Computed values

Calculations on a Ga atom (bonded to 4 O; to 5 O without the defect; 3.85 Å from the defect) at an O vacancy holding two H (charge 0; as two H on metals; the missing O was bonded to 3 Ga; nearest metals Ga at 1.9 Å, Ga at 2.1 Å, Ga at 2.6 Å, Ga at 3.0 Å and Ga at 3.4 Å) in amorphous Ga-Zn oxide (Ga:Zn = 5:1) with r2SCAN (remark: not checked against measurements; a learned potential made the glass; with the core hole its sign may differ) yield an initial-state Ga 1s binding-energy shift (relative to its element's mean in the defect-free film) of 0.38 eV and an initial-state Ga 1s binding-energy shift (relative to the same atom without the defect) of -0.12 eV.

Calculations on a Ga atom (bonded to 4 O; 3.78 Å from the defect) at an O vacancy with one H 2.8 Å away (charge -1; as H on metal; the missing O was bonded to 2 Ga and 1 Zn; the metals nearest to the vacant site are Ga at 1.5 Å, Zn at 1.9 Å, Ga at 2.1 Å, Zn at 3.3 Å and Ga at 3.4 Å) in a-GaZnO (Ga:Zn = 1:1) with r2SCAN (remark: not checked against measurements; a learned potential made the glass; metals trap two of the electrons; without the cell's charged background, about 0.2 eV higher per unit of positive charge; with the core hole its sign may differ) yield an initial-state Ga 1s binding-energy shift (relative to its element's mean in the defect-free film) of 0.07 eV and an initial-state Ga 1s binding-energy shift (relative to the same atom without the defect) of -0.03 eV.

Calculations on a Ga atom (bonded to 4 O; to 5 O without the defect; 2.20 Å from the defect) at an O vacancy holding one H (charge +1; as H on metal; the missing O was bonded to 4 Ga; nearest metals Ga at 1.9 Å, Ga at 2.2 Å, Ga at 2.3 Å, Ga at 2.5 Å and Ga at 3.3 Å) in amorphous In-Ga oxide (In:Ga = 1:5) with r2SCAN (remark: not checked against measurements; a learned potential made the glass; without the cell's charged background, about 0.2 eV higher per unit of positive charge; with the core hole its sign may differ) yield an initial-state Ga 1s binding-energy shift (relative to its element's mean in the defect-free film) of 0.21 eV and an initial-state Ga 1s binding-energy shift (relative to the same atom without the defect) of 0.53 eV.

With r2SCAN, we obtain for a Ga atom (bonded to 5 O; 3.53 Å from the defect) at an O vacancy (charge 0; the missing O was bonded to 1 In, 1 Ga and 1 Zn; nearest metals Ga at 1.5 Å, In at 1.8 Å, Zn at 2.5 Å, Ga at 3.3 Å and Ga at 3.5 Å) in a-In–Ga–Zn–O with cation ratio In:Ga:Zn = 1:4:1 (remark: not checked against measurements; a learned potential made the glass; with the core hole its sign may differ) an initial-state Ga 1s binding-energy shift (relative to its element's mean in the defect-free film) of 0.15 eV and an initial-state Ga 1s binding-energy shift (relative to the same atom without the defect) of -0.14 eV.

With r2SCAN, we obtain for a Ga atom (bonded to 4 O; 3.14 Å from the defect) at an O vacancy (charge +2; the missing O was bonded to 4 Zn; nearest metals Zn at 2.2 Å, Zn at 2.6 Å, Zn at 2.8 Å, Ga at 3.1 Å and Zn at 3.3 Å) in a-GaZnO (Ga:Zn = 1:2) (remark: not checked against measurements; a learned potential made the glass; includes a lasting rearrangement of the glass; without the cell's charged background, about 0.2 eV higher per unit of positive charge; with the core hole its sign may differ) an initial-state Ga 1s binding-energy shift (relative to its element's mean in the defect-free film) of 0.38 eV and an initial-state Ga 1s binding-energy shift (relative to the same atom without the defect) of -0.03 eV.

With r2SCAN, we obtain for a Ga atom (bonded to 4 O; 3.45 Å from the defect) at interstitial H (charge -1; as a hydroxyl; nearest metals Ga at 2.6 Å, Ga at 2.7 Å, In at 2.9 Å, Ga at 3.0 Å and Ga at 3.4 Å) in amorphous InGaZnO4 (remark: not checked against measurements; a learned potential made the glass; metals trap two of the electrons, and in HSE06 such forms are almost never as stable as charge +1; includes a lasting rearrangement of the glass; without the cell's charged background, about 0.2 eV higher per unit of positive charge; with the core hole its sign may differ) an initial-state Ga 1s binding-energy shift (relative to its element's mean in the defect-free film) of 0.33 eV and an initial-state Ga 1s binding-energy shift (relative to the same atom without the defect) of -0.14 eV.

With r2SCAN, we obtain for a Ga atom (bonded to 4 O; 3.93 Å from the defect) at an O vacancy holding one H (charge -1; as H on metal; the missing O was bonded to 2 Ga and 1 Zn; nearest metals Ga at 1.5 Å, Ga at 1.6 Å, Zn at 2.0 Å, Ga at 3.5 Å and Zn at 3.5 Å) in a-In–Ga–Zn–O with cation ratio In:Ga:Zn = 1:3:2 (remark: not checked against measurements; a learned potential made the glass; metals trap two of the electrons, and in HSE06 such forms are almost never as stable as charge +1; without the cell's charged background, about 0.2 eV higher per unit of positive charge; with the core hole its sign may differ) an initial-state Ga 1s binding-energy shift (relative to its element's mean in the defect-free film) of 0.05 eV and an initial-state Ga 1s binding-energy shift (relative to the same atom without the defect) of -0.06 eV.

With r2SCAN, we obtain for a Ga atom (bonded to 5 O; 3.53 Å from the defect) at an O vacancy holding one H (charge -1; as H on metal; the missing O was bonded to 2 In and 1 Ga; nearest metals In at 1.9 Å, In at 1.9 Å, Ga at 1.9 Å, In at 3.3 Å and Ga at 3.5 Å) in a-InGaO (In:Ga = 1:2) (remark: not checked against measurements; a learned potential made the glass; metals trap two of the electrons, and in HSE06 such forms are almost never as stable as charge +1; without the cell's charged background, about 0.2 eV higher per unit of positive charge; with the core hole its sign may differ) an initial-state Ga 1s binding-energy shift (relative to its element's mean in the defect-free film) of -0.43 eV and an initial-state Ga 1s binding-energy shift (relative to the same atom without the defect) of -0.05 eV.

Calculations on a Ga atom (neighbours O at 1.87, 1.92, 1.93, 1.95 and 1.95 Å; nearest metal Ga at 2.89 Å) in a-GaZnO (Ga:Zn = 2:1) (quenched sample no. 5, free of defects) with r2SCAN (remark: not checked against measurements; a learned potential made the glass) yield an initial-state Ga 1s binding-energy shift (relative to its element's mean in the defect-free film) of -0.25 eV.

With r2SCAN, we obtain for a Ga atom (with a share of the trapped electrons; neighbours O at 1.86, 1.93 and 1.93 Å; nearest metal Ga at 2.45 Å; 2.62 Å from the defect) at interstitial H (charge -1; as a hydroxyl; nearest metals Zn at 2.5 Å, In at 2.6 Å, In at 2.6 Å, Ga at 2.6 Å and In at 2.9 Å) in a-In–Ga–Zn–O with cation ratio In:Ga:Zn = 3:1:1 (remark: not checked against measurements; a learned potential made the glass; metals trap two of the electrons, and in HSE06 such forms are almost never as stable as charge +1; includes a lasting rearrangement of the glass; without the cell's charged background, about 0.2 eV higher per unit of positive charge; with the core hole its sign may differ) an initial-state Ga 1s binding-energy shift (relative to its element's mean in the defect-free film) of 0.02 eV and an initial-state Ga 1s binding-energy shift (relative to the same atom without the defect) of 0.28 eV.

With r2SCAN, we obtain for a Ga atom (bonded to 5 O; 3.69 Å from the defect) at an O vacancy (charge 0; the missing O was bonded to 2 In and 2 Zn; nearest metals In at 1.8 Å, In at 1.9 Å, Zn at 2.0 Å, Zn at 2.6 Å and Ga at 3.7 Å) in a-In–Ga–Zn–O with cation ratio In:Ga:Zn = 5:1:6 (remark: not checked against measurements; a learned potential made the glass; with the core hole its sign may differ) an initial-state Ga 1s binding-energy shift (relative to its element's mean in the defect-free film) of -0.24 eV and an initial-state Ga 1s binding-energy shift (relative to the same atom without the defect) of 0.09 eV.

Calculations on a Ga atom (bonded to 4 O; 2.55 Å from the defect) at interstitial H (charge +1; as a hydroxyl; nearest metals In at 2.5 Å, Ga at 2.6 Å, In at 2.6 Å, Ga at 2.8 Å and In at 2.8 Å) in a-InGaO (In:Ga = 2:1) with r2SCAN (remark: not checked against measurements; a learned potential made the glass; without the cell's charged background, about 0.2 eV higher per unit of positive charge; with the core hole its sign may differ) yield an initial-state Ga 1s binding-energy shift (relative to its element's mean in the defect-free film) of 0.25 eV and an initial-state Ga 1s binding-energy shift (relative to the same atom without the defect) of 0.04 eV.

With r2SCAN, we obtain for a Ga atom (bonded to 4 O; to 5 O without the defect; 2.39 Å from the defect) at an O vacancy holding one H (charge +1; as H on metal; the missing O was bonded to 2 In and 2 Ga; nearest metals Ga at 2.1 Å, In at 2.2 Å, Ga at 2.4 Å, In at 2.9 Å and In at 3.4 Å) in a-InGaO (In:Ga = 1:1) (remark: not checked against measurements; a learned potential made the glass; the structure isn't a minimum in HSE06; without the cell's charged background, about 0.2 eV higher per unit of positive charge; with the core hole its sign may differ) an initial-state Ga 1s binding-energy shift (relative to its element's mean in the defect-free film) of 0.28 eV and an initial-state Ga 1s binding-energy shift (relative to the same atom without the defect) of 0.42 eV.

Calculations on a Ga atom (bonded to 4 O and 1 H; to 6 O without the defect; 1.77 Å from the defect) at an O vacancy holding one H (charge -1; as H on metal; the missing O was bonded to 1 In, 2 Ga and 1 Zn; nearest metals Ga at 1.8 Å, In at 1.9 Å, Ga at 2.3 Å, Zn at 2.3 Å and Ga at 3.5 Å) in amorphous In-Ga-Zn oxide (In:Ga:Zn = 3:2:1) with r2SCAN (remark: not checked against measurements; a learned potential made the glass; metals trap two of the electrons, and in HSE06 such forms are almost never as stable as charge +1; without the cell's charged background, about 0.2 eV higher per unit of positive charge; with the core hole its sign may differ) yield an initial-state Ga 1s binding-energy shift (relative to its element's mean in the defect-free film) of 0.24 eV and an initial-state Ga 1s binding-energy shift (relative to the same atom without the defect) of 0.02 eV.

With r2SCAN, we obtain for a Ga atom (bonded to 5 O; 3.22 Å from the defect) at an O vacancy with one H 3.5 Å away (charge -1; as H on metal; the missing O was bonded to 1 In and 2 Ga; the metals nearest to the vacant site are In at 1.5 Å, Ga at 1.7 Å, In at 2.6 Å, Ga at 2.9 Å and Ga at 3.2 Å) in a-In–Ga–Zn–O with cation ratio In:Ga:Zn = 1:2:1 (remark: not checked against measurements; a learned potential made the glass; metals trap two of the electrons, and in HSE06 such forms are almost never as stable as charge +1; without the cell's charged background, about 0.2 eV higher per unit of positive charge; with the core hole its sign may differ) an initial-state Ga 1s binding-energy shift (relative to its element's mean in the defect-free film) of -0.60 eV and an initial-state Ga 1s binding-energy shift (relative to the same atom without the defect) of -0.10 eV.

With r2SCAN, we obtain for a Ga atom (bonded to 4 O and 1 H; to 4 O without the defect; 2.03 Å from the defect) at interstitial H (charge -1; as H on metal; nearest metals Zn at 1.7 Å, Ga at 2.0 Å, Zn at 2.0 Å, Ga at 3.1 Å and Zn at 3.2 Å) in a-In–Ga–Zn–O with cation ratio In:Ga:Zn = 2:1:2 (remark: not checked against measurements; a learned potential made the glass; usually not the lowest form at this charge; without the cell's charged background, about 0.2 eV higher per unit of positive charge; with the core hole its sign may differ) an initial-state Ga 1s binding-energy shift (relative to its element's mean in the defect-free film) of 0.06 eV and an initial-state Ga 1s binding-energy shift (relative to the same atom without the defect) of 0.07 eV.

With r2SCAN, we obtain for a Ga atom (bonded to 4 O; 2.30 Å from the defect) at an O vacancy (charge +2; the missing O was bonded to 2 In and 2 Ga; nearest metals Ga at 2.3 Å, In at 2.3 Å, Ga at 2.4 Å, In at 2.6 Å and Ga at 3.4 Å) in a-InGaO (In:Ga = 3:1) (remark: not checked against measurements; a learned potential made the glass; includes a lasting rearrangement of the glass; without the cell's charged background, about 0.2 eV higher per unit of positive charge; with the core hole its sign may differ) an initial-state Ga 1s binding-energy shift (relative to its element's mean in the defect-free film) of 0.42 eV and an initial-state Ga 1s binding-energy shift (relative to the same atom without the defect) of 0.53 eV.

With r2SCAN, we obtain for a Ga atom (bonded to 5 O; 3.71 Å from the defect) at an O vacancy holding one H (charge +1; as H on metal; the missing O was bonded to 3 Ga; nearest metals Ga at 1.7 Å, Ga at 1.9 Å, Ga at 2.8 Å, Ga at 2.9 Å and Ga at 3.2 Å) in amorphous Ga₂O₃ (a-Ga₂O₃) (remark: not checked against measurements; a learned potential made the glass; without the cell's charged background, about 0.2 eV higher per unit of positive charge; with the core hole its sign may differ) an initial-state Ga 1s binding-energy shift (relative to its element's mean in the defect-free film) of 0.29 eV and an initial-state Ga 1s binding-energy shift (relative to the same atom without the defect) of 0.10 eV.

With r2SCAN, we obtain for a Ga atom (neighbours O at 1.82, 1.91 and 1.92 Å; H at 1.61 Å; nearest metal Ga at 2.87 Å; 1.62 Å from the defect) at an O vacancy holding one H (charge +1; as H on metal; the missing O was bonded to 2 Ga and 1 Zn; nearest metals Ga at 1.7 Å, Ga at 1.7 Å, Zn at 2.6 Å, Ga at 3.5 Å and Zn at 3.5 Å) in a-In–Ga–Zn–O with cation ratio In:Ga:Zn = 2:3:1 (remark: not checked against measurements; a learned potential made the glass; includes a lasting rearrangement of the glass; without the cell's charged background, about 0.2 eV higher per unit of positive charge; with the core hole its sign may differ) an initial-state Ga 1s binding-energy shift (relative to its element's mean in the defect-free film) of 0.43 eV and an initial-state Ga 1s binding-energy shift (relative to the same atom without the defect) of 0.03 eV.